α-cristobalite SiO2(101) with a single-silanol density of 4.9 nm⁻², band of the torsion of OH bonded to Hf (one mode per cell) at the reacting site before the step Hf-O-H* + GaMe3 → Hf-O-GaMe2* + CH4 (earlier: HfCl4 binds at O-H and loses Cl as HCl, then H2O replaces the grafted group's Cl with OH, releasing HCl (three times)), in-plane cell area of 1.6 nm² | rev-vdW-DF2 (remark: such values missed their lab check in r2SCAN+rVV10; less sure, as it couples to atoms that were held) | harmonic normal-mode frequency 419 cm⁻¹
HfO2 (hafnium oxide) in Pca21, zirconium atom occupying a hafnium lattice site, charge -1, spin 1/2, about C1 symmetry, nucleus: O with 3 Hf at 2.12 to 2.24 Å and 1 Zr at 2.22 Å, 2.22 Å from the atom with the most spin | HSE (remark: the electron may be partly the host's own) | p contribution to the site's PAW-sphere spin magnetisation 0.016 electrons